Simulation summary

compound	symmetry	system	method	remark	result
In3AsSb2 (10-10)	#164	10.6 Å thick film	DFT (PBEsol)	doubtful	N(E) within ~0.2 eV of EF 0.416 states/eV per atom
La2TeI2	#166	nanosheet, 1L	r2SCAN+D3(BJ)	-	N(E) within ~0.2 eV of EF 0.456 states/eV per atom
CuCo	#187	-	DFT (PBE)	-	N(E) within ~0.2 eV of EF 0.978 states/eV per atom; average electron speed at the Fermi level 3.274 10⁵ m/s; spin polarization around the Fermi energy -65.55 %; largest local spin magnetic moment μ_spin 1.532 μB
NiS2 (001)	#62	11.1 Å thick film	DFT (PBE)	-	N(E) within ~0.2 eV of EF 0.679 states/eV per atom
δ-WN (11-20)	-	10.0 Å thick film	WC	-	N(E) within ~0.2 eV of EF 0.478 states/eV per atom
Ni3Ta (100)	#59	8.5 Å thick film	DFT (PBEsol)	-	N(E) within ~0.2 eV of EF 0.702 states/eV per atom
Si2CGe (11-20)	#156	5.2 Å thick film	DFT (PBEsol)	-	N(E) within ~0.2 eV of EF 0.168 states/eV per atom
Mo3W2 (100)	#12	19.2 Å thick film	DFT (PBE)	-	N(E) within ~0.2 eV of EF 0.669 states/eV per atom
ReRu3	P63/mmc	(0001) surface, 8.7 Å film	RPBE	-	N(E) within ~0.2 eV of EF 1.227 states/eV per atom
SnPbSSe	#156	-	DFT (PBE)	-	N(E) within ~0.2 eV of EF 0.078 states/eV per atom
Al6MoTi (010)	#12	5.7 Å thick film	DFT (PBE)	-	N(E) within ~0.2 eV of EF 0.638 states/eV per atom
CdPbTe2	#166	-	optB86b-vdW	-	N(E) within ~0.2 eV of EF 0.122 states/eV per atom
Ni2PdCo2	#107	-	vdW-DF-cx	-	N(E) within ~0.2 eV of EF 1.145 states/eV per atom; spin polarization around the Fermi energy -73.50 %; largest local spin magnetic moment μ_spin 1.672 μB
Al3Pt2 (10-10)	#164	7.3 Å thick film	DFT (PBEsol)	doubtful	N(E) within ~0.2 eV of EF 0.268 states/eV per atom
ZrWSi2 (010)	#26	14.9 Å thick film	r2SCAN meta-GGA	-	N(E) within ~0.2 eV of EF 0.533 states/eV per atom
CoNi2Si6	Immm	(001) surface, 22.9 Å film	r2SCAN meta-GGA	-	N(E) within ~0.2 eV of EF 0.155 states/eV per atom
MoNbS4	#12	nanosheet, 1L	r2SCAN+rVV10	-	N(E) within ~0.2 eV of EF 0.474 states/eV per atom
SnC	#156	-	DFT-LDA	-	N(E) within ~0.2 eV of EF 0.091 states/eV per atom
HfZrN2 (110)	#123	11.3 Å thick film	r2SCAN meta-GGA	-	N(E) within ~0.2 eV of EF 0.304 states/eV per atom
Ni4CoSi10 (001)	#12	8.1 Å thick film	vdW-DF2	-	N(E) within ~0.2 eV of EF 0.445 states/eV per atom
Zr2ScC3 (001)	#139	6.9 Å thick film	DFT (PBE)	-	N(E) within ~0.2 eV of EF 0.487 states/eV per atom
Ca5Ba (010)	#12	12.0 Å thick film	r2SCAN meta-GGA	-	N(E) within ~0.2 eV of EF 1.334 states/eV per atom
CdO	-	slab model of the (110) surface, ≈9 Å thick, Cd → Cu substitution at the outermost Cd sites	DFT (PBEsol)	-	N(E) within ~0.2 eV of EF 0.513 states/eV per atom; spin polarization around the Fermi energy 13.96 %; largest local spin magnetic moment μ_spin 0.153 μB
TaNbO4	#8	nanosheet, 2-layer	PBE+D3(BJ)	-	N(E) within ~0.2 eV of EF 0.516 states/eV per atom